DFT results

According to PBEsol on HSE06 geometries, Na on Ga's site in wurtzite GaN (P63mc) (charge 0, spin 1, about Cs symmetry, nucleus: Ga with 4 N at 1.93 to 1.94 Å, 1.94 Å from the atom with the most spin, mean of 2 alike, the lower in isotropic coupling's size of 2 such) (remark: the isotropic part lacks core polarization) has a ⁶⁹Ga isotropic hyperfine coupling of -35.5 MHz and a dipolar hyperfine coupling T(⁶⁹Ga) (A∥ = A_iso + 2T) of 0.98 MHz.